glassy Al0.4O0.6, Pt(Al), mean over sites
functional: HSE06 hybrid DFT
remark: this method missed its lab check; a learned potential made the glass; only 2 of 6 sites gave a value
vertical level above valence band (charge -1 to -2): 5.82 eV
vertical level below conduction band (charge -1 to -2): -0.44 eV

glassy Ta0.2857O0.7143, Gd(Ta), mean over sites
functional: HSE06 hybrid DFT
remark: this method missed its lab check; a learned potential made the glass; only 3 of 6 sites gave a value
vertical level above valence band (charge -2 to -1): 0.34 eV
vertical level below conduction band (charge -2 to -1): 4.59 eV

glassy Si–N (42.9 at.% Si and 57.1 at.% N), Zn(i), mean over sites
functional: HSE06 hybrid DFT
remark: this method missed its lab check in oxides; a learned potential made the glass; only 1 of 6 sites gave a value
vertical level above valence band (charge +2 to +1): 3.02 eV
vertical level below conduction band (charge +2 to +1): 0.89 eV

amorphous Si2N2O, S on O's site, mean over sites
functional: HSE06 hybrid DFT
remark: this method missed its lab check in oxides; a learned potential made the glass; only 3 of 6 sites gave a value
vertical level above valence band (charge +2 to +1): 2.22 eV
vertical level below conduction band (charge +2 to +1): 2.30 eV
vertical level above valence band (charge +1 to 0): 1.14 eV
vertical level below conduction band (charge +1 to 0): 3.71 eV

glassy Hf0.3333O0.6667, W(Hf), mean over sites
functional: HSE06 hybrid DFT
remark: this method missed its lab check; a learned potential made the glass
vertical level above valence band (charge 0 to +1): 2.51 eV
vertical level below conduction band (charge 0 to +1): 3.11 eV
vertical level above valence band (charge -1 to 0): 3.13 eV
vertical level below conduction band (charge -1 to 0): 2.49 eV

amorphous La2O3, Ir on La's site, mean over sites
functional: HSE06 hybrid DFT
remark: this method missed its lab check; a learned potential made the glass
vertical level above valence band (charge 0 to +1): 0.93 eV
vertical level below conduction band (charge 0 to +1): 3.88 eV
vertical level above valence band (charge -1 to 0): 1.40 eV
vertical level below conduction band (charge -1 to 0): 3.42 eV
vertical level above valence band (charge -1 to -2): 3.99 eV
vertical level below conduction band (charge -1 to -2): 0.82 eV

amorphous HfSiO4, Ir on Hf's site, mean over sites
functional: HSE06 hybrid DFT
remark: this method missed its lab check; a learned potential made the glass; only 3 of 6 sites gave a value
vertical level above valence band (charge -1 to -2): 5.83 eV
vertical level below conduction band (charge -1 to -2): 0.12 eV

glassy Si0.3333O0.6667, Mn(Si), mean over sites
functional: HSE06 hybrid DFT
remark: this method missed its lab check; a learned potential made the glass; HSE06 spreads holes too much in silica
vertical level above valence band (charge +1 to 0): 2.69 eV
vertical level below conduction band (charge +1 to 0): 4.80 eV
vertical level above valence band (charge 0 to -1): 4.94 eV
vertical level below conduction band (charge 0 to -1): 2.55 eV
vertical level above valence band (charge -1 to 0): 1.96 eV
vertical level below conduction band (charge -1 to 0): 5.53 eV